DFT results

Within r2SCAN on HSE06 geometries, silver incorporated on the hafnium sublattice in monoclinic hafnium dioxide (P21/c) (charge 0, spin 1/2, about C1 symmetry, nucleus: Ag with 4 O at 1.94 to 2.01 Å, part of the defect, 3.0 Å from the atom with the most spin) is found to have a net spin on the atom (in its Voronoi cell) of 0.006 electrons.
A complex of titanium incorporated on the silicon sublattice and antisite silicon on the carbon sublattice in 4H-carborundum (4H polytype, charge -1, spin 1/2, on the quasi-cubic site of C and the quasi-cubic site of Si, about Cs symmetry, nucleus: Si with 3 Si at 2.17 Å and 1 Ti at 2.35 Å, part of the defect, 2.35 Å from the atom with the most spin) was studied in PBEsol on HSE06 geometries, where its net spin on the atom (in its Voronoi cell) equals 0.012 electrons.